DFT results

| compound | symmetry | functional | remark | log moment slope with log volume | hydrostatic bulk modulus [GPa] |
|---|---|---|---|---|---|
| tetragonal Cr<sub>3</sub>O<sub>4</sub> | I4<sub>1</sub>/amd | r²SCAN+U | - | 0.17 | 154 |
| TbCo₃B₂ | P6/mmm | r2SCAN | 4f moments left out | 3.08 | 207 |
| orthorhombic TiTa<sub>3</sub>Ru<sub>4</sub> | Pmmm | r2SCAN | - | 5.51 | 252 |
| orthorhombic ZnFe(O<sub>2</sub>)F<sub>5</sub> | Imma | r²SCAN+U | - | 0.03 | 18.5 |
| orthorhombic CaNiPt<sub>3</sub>B | Cmmm | r2SCAN | - | 3.24 | 160 |
| monoclinic ZrMn<sub>6</sub>Fe<sub>6</sub> | Cm | r2SCAN | - | 0.82 | 113 |
| tau-boride Zr<sub>2</sub>Co<sub>21</sub>B<sub>6</sub> | - | r2SCAN | - | 1.20 | 220 |
| tetragonal Y<sub>3</sub>Fe<sub>4</sub>B<sub>4</sub>C<sub>3</sub> | I4/mmm | r2SCAN | - | 1.52 | 130 |
| triclinic Cu<sub>2</sub>V<sub>3</sub>Sb(PO<sub>4</sub>)<sub>6</sub> | P1 | r²SCAN+U | - | -0.12 | 90.9 |
| Sc4O | Pm-3m | r2SCAN | - | 0.84 | 82.7 |
| tetragonal Mn<sub>2</sub>CoIr | I-4m2 | r2SCAN | - | 0.83 | 157 |
| hexagonal NaBa<sub>4</sub>Ru<sub>3</sub>O<sub>12</sub> | P6<sub>3</sub>mc | r2SCAN | - | 0.45 | 102 |